Computed values

DFT-HSE06 predicts that a Si dangling bond (backed by two Si and one Ge, a model of the Pb1 centre) with N in place of the Si near the interface of SiO₂/Si₀.₇₅Ge₀.₂₅(001) interface with the Si₀.₇₅Ge₀.₂₅ strained to Si (1.0 Å into the Si0.75Ge0.25 from interface 1) (remark: one site in one model; not checked against measurements) has a passivation reaction energy (negative if exothermic) exchanging atoms with N2 molecules and Si (Fermi level at mid-gap of Si0.75Ge0.25) of -1.49 eV.